First-principles data

## OH-terminated 4H-SiC(0001) (one OH per surface Si atom), intact adsorbed AlEt3, at a coverage of 1.02/nm²
r²SCAN on r²SCAN+rVV10 geometries results
remark: an idealized termination
adsorption-induced vacuum level shift ΔE<sub>vac</sub> (relative to the surface without adsorbate): 0.68 eV

## bare Cu(111) slab, reaction Si(nPr)(OMe)3 → C6H15O3Si* + H* (by C-H scission; Si(nPr)(OMe)3 = trimethoxy(propyl)silane), 1.48 nm² supercell, gas pressure 10 Pa
transition-state theory on optB88-vdW//r²SCAN+rVV10 results
remark: r2SCAN+rVV10 missed its lab check on sticking probabilities; with estimated vibrations
activation energy for reaction out of the adsorbed state from the Arrhenius equation at 250 °C: 1.41 eV
log10 of the surface reaction rate constant relative to the adsorbed state, k in s⁻¹, T = 250 °C: -1.4
log k<sub>b</sub> (base 10, backward reaction, s⁻¹) at 250 °C: 6.9
log10 of the reactive uptake coefficient at 250 °C: -10.3

## tetragonal (P42/nmc) HfO2 with Si on 12.5% of the cation sites, with the dopants filling adjacent cation planes in turn, normal to the polar phase's c axis, stress-free, Hf28Si4O64 cell
r²SCAN+rVV10 results
remark: not checked against measurements; the tetragonal cell is distorted, and is tetragonal only on average
pseudocubic short-axis length: 4.993 Å
intermediate-length cell edge in the pseudocubic setting: 4.995 Å
max(a<sub>pc</sub>, b<sub>pc</sub>, c<sub>pc</sub>): 5.214 Å

## the reaction SiHBr2* → SiHBr* + Br* on Si-terminated ZrSi2(021) (axes c < a < b)
rev-vdW-DF2 results
remark: not checked against measurements
reaction energy at infinite separation of the adsorbed species: -0.74 eV

## bare Ru(0001) slab, reaction HfCl4 → HfCl3* + Cl* at a full inhibitor layer of acetylacetone (enol) (bound by Hacac → C5H7O2* + ½ H2; 2.5 per nm²), less one molecule per cell,, simulation cell cross-section 1.57 nm²
r²SCAN+rVV10 results
transition-state Bader charge of the reacting Hf atom: 2.25 e
transition-state Bader charge of the reacting Cl atom: -0.56 e

## low-density a-SiO<sub>2</sub>, one triplet O2 molecule, at the bottleneck of one simulation cell, centered 3.41 Å from the nearest atom of the unperturbed glass, shortest guest–host contact O···O 3.04 Å
r²SCAN+rVV10 results
remark: not checked against measurements; the glass is a bond-switching model; the search can miss sites where the gas takes an electron or reacts; the top is approximate, as no saddle converged
permeation activation energy E<sub>P</sub> (maximum along the most favorable pathway through the glass, measured from the free gas): -0.16 eV
overall diffusion barrier along the optimal minimum-energy path (MEP) through the glass, referenced to the lowest-energy site: 0.13 eV
ΔE<sub>ZPE</sub> for the barrier to permeation: 0.01 eV

## reduced-density amorphous InGaZnO<sub>4</sub> (ρ = 5.53 g cm⁻³), In atom (bonded to 6 O at 2.08 to 2.49 Å), non-defective cell, melt-quench realization 1
r²SCAN with semicore states results
remark: such values missed their lab check, which had only other elements; a learned potential made the glass; the sign means little, as η is near 1
¹¹⁵In quadrupole coupling C_Q (eQV_zz/h): -151 MHz

## silicon, Zn<sub>Si</sub>, charge q = 0, 2S = 2, n<sub>def</sub> = 1×10²⁰ cm⁻³
PBEsol (partly with r²SCAN force constants) + T-matrix and Boltzmann transport results
remark: the same calculation in r2SCAN missed its lab check; leaves out scattering by the defect's spin or reorientation; rough, as its electronic state depends on the k-points
lattice thermal conductivity at 300 K with a boundary scattering length of 20 nm: 10.8 W/m-K
lattice thermal conductivity at 300 K with a boundary scattering length of 100 nm: 19.0 W/m-K
lattice thermal conductivity at 300 K with a boundary scattering length of 1000 nm: 29.9 W/m-K

## HCl on the silicon-terminated PtSi(011) surface, Miller index referred to axes b < a < c
r²SCAN+rVV10//rev-vdW-DF2 results
remark: the same calculation in rev-vdW-DF2 missed its lab check
E<sub>ads</sub> (negative if bound): -0.26 eV

## Si dangling bond back-bonded to two Si and one O near the Al<sub>2</sub>O<sub>3</sub>/Si(001) interface, 0.6 Å into the Si from interface 1, the upper (001) face of Si against Al2O3, total charge 0, reaction: Si• + H2O → Si-OH + H
HISS results
remark: one path at one site in one model; the released atom ends up bonded, not free; an end point may not be fully relaxed; not checked against measurements
energy of the reaction-path end point relative to the neutral dangling bond and H<sub>2</sub>O at infinite separation: -0.56 eV

## gaseous (tert-butylimido)tris(diethylamido)niobium (Nb(NtBu)(NEt2)3), Nb atom (bonded to 4 N), gas phase, single molecule
r²SCAN on r²SCAN+rVV10 geometries results
ground-state QTAIM charge of Nb: 2.32 e
Bader charge on core-ionised Nb, counting the hole's positive charge: 2.09 e

## the Σ67 (972)[-111] symmetric tilt grain boundary in bcc W
RPBE results
remark: not checked against measurements
W<sub>sep</sub>: 4.22 J/m^2

## vanadium trialuminide(1 0 3) surface in #139, outer planes as cut: Al/V/Al/Al at depths of 0.0/0.6/1.1/1.7 Å, axes: 3.8 × 3.8 × 8.3 Å
RPBE//rev-vdW-DF2 results
remark: not checked against measurements
work function φ: 4.23 eV

## polar orthorhombic (Pca21) Hf0.5Zr0.5O2 with Sm on 18.8% of the cation sites and compensating vacancies on 4.69% of the O sites, stress-free, one quasi-random Hf13Zr13Sm6O61 cell
r2SCAN results
remark: not checked against measurements; the polar phase is strongly distorted; a more distorted form of the stress-free polar phase is lower
arithmetic mean of the Voigt and Reuss bulk moduli: 191 GPa
shear modulus (Voigt–Reuss–Hill average): 80 GPa

## an isolated pair of neutral P and Fe atoms, lowest electronic state found, the interaction energy over the bare nuclei's repulsion
scalar-relativistic r²SCAN results
remark: not checked against measurements
screening function of the repulsive pair potential at 0.2 Å: 0.266
screening function of the repulsive pair potential at 0.25 Å: 0.212
screening function of the repulsive pair potential at 0.3 Å: 0.166
screening function of the repulsive pair potential at 0.35 Å: 0.132
screening function of the repulsive pair potential at 0.4 Å: 0.105
screening function of the repulsive pair potential at 0.45 Å: 0.0852

## bare W(110) versus amorphous Si<sub>3</sub>N<sub>4</sub> with surface densities of 4.3 nm⁻² NH<sub>2</sub> and 4.3 nm⁻² NH, initial uptake of HfCl4 after the inhibitor C6H6 (100 Pa; a layer with a one-molecule gap in each cell wherever it stays), p<sub>precursor</sub> = 10 Pa
transition-state theory on rev-vdW-DF2//r²SCAN+rVV10 (no better than guessing on published processes) results
remark: this method missed its lab check on sticking probabilities; first steps on ideal surfaces, not a film's selectivity; one patch of a glass that a learned potential made; the slab has a lower form; this approach missed its lab check on selectivity; uptake on Si3N4 may be too high; uptake on W(110) may be too high
log10(R_W(110)/R_Si<sub>3</sub>N<sub>4</sub>) for uptake at 150 °C: 0.0
log10(R_W(110)/R_Si<sub>3</sub>N<sub>4</sub>) for uptake at 250 °C: 0.0
log10(R_W(110)/R_Si<sub>3</sub>N<sub>4</sub>) for uptake at 350 °C: 0.0